Computed values

A silver substitutional on aluminum in wurtzite aluminum nitride (charge +1, spin 3/2, about C3v symmetry, nucleus: N with 3 Al at 1.89 Å and 1 Ag at 2.13 Å, 2.13 Å from the atom with the most spin) was studied in r2SCAN on HSE06 geometries, where its quadrupole coupling eQVzz/h of ¹⁴N equals 3.58 MHz and its net spin on the atom (in its Voronoi cell) equals 0.437 electrons.
GaN(10-10) with one NH2 on each top Ga and one H on each top N, with adsorbed WF6 (adsorbed as the whole molecule, 1.01 per square nanometre) was studied in HSE06-D3//r2SCAN+rVV10 (remark: not checked against measurements; a bond of the surface opens), where its adsorption energy (negative if bound) equals -1.61 eV.
Within DFT (r2SCAN), a manganese substitutional on zirconium in HfZrO4 (HZO) [P-1, no. 2] (alloy with an ordered atomic arrangement) is found to have a distance from the Mn atom to its nearest neighbour, O (charge +1) of 1.85 Å and a displacement of the Mn atom from the lattice site (charge +1) of 0.33 Å.
Zn_Ga at the P-core Lomer edge dislocation in GaP (gallium phosphide) [F-43m, no. 216] (Burgers vector 1/2⟨110⟩, line along ⟨110⟩, glide plane (001), core structure: 5/7 ring, one defect per 15.4 Å of line) was studied in dielectric-dependent r2SCAN hybrid on r2SCAN geometries (remark: the same calculation in r2SCAN missed its lab check in Si; includes the potential of a charged line, which depends on the cell; the crystal between the cell's cores is strongly sheared), where its binding energy to the dislocation (positive if they attract, charge -1) equals 0.82 eV.
gaseous Zn(NHMe) (name: (methylamido)zinc) was studied in binary-encounter-Bethe (BEB) theory on G0W0 levels//ωB97X-D3(BJ) (remark: not checked against measurements), where its electron-impact ionization rate coefficient (Maxwellian electrons, kT = 2 eV) equals 5.8e-16 m³/s, its electron-impact ionization rate coefficient (Maxwellian electrons, kT = 3 eV) equals 3.3e-15 m³/s, its electron-impact ionization rate coefficient (Maxwellian electrons, kT = 5 eV) equals 1.6e-14 m³/s and its electron-impact ionization rate coefficient (Maxwellian electrons, kT = 10 eV) equals 7e-14 m³/s.
Within hybrid DFT (HSE06), a beryllium substitutional on silicon in ZrSiO4 (zirconium silicate) [I41/amd, no. 141] (remark: a charge may not be stable) is found to have a highest stable charge of 2 e.
the reaction Ru(acac)3* → Ru(acac)2* + acac* on Al-terminated RuAl(100) precovered with 14.9 Al per nm² (1.61 nm² cell, acac: acetylacetonate) was studied in r2SCAN+rVV10//rev-vdW-DF2 (remark: the same calculation in rev-vdW-DF2 missed its lab check on clean surfaces' barriers; the layer is metastable; the clean surface's value is doubtful; it binds differently on the clean surface), where its energy of the transition state less that on the clean surface, both relative to the gas equals -0.78 eV.
splitting of HCOOH* into HCO* and OH* on the (110) face of molybdenum with preadsorbed oxygen at 10.7 × 10¹⁴ cm⁻² (supercell area of 1.12 nm²) was studied in r2SCAN+rVV10//rev-vdW-DF2 (remark: the same calculation in rev-vdW-DF2 missed its lab check on clean surfaces' barriers; the layer has a lower arrangement that the search missed; the barrier may be far too high, as the path may not begin at the reactant's lowest pose; counts from the reactant's rearranged layer; the top may be too high, as its layer is in a higher form than the reactant's), where its energy of the transition state less that on the clean surface, both relative to the gas equals 0.78 eV.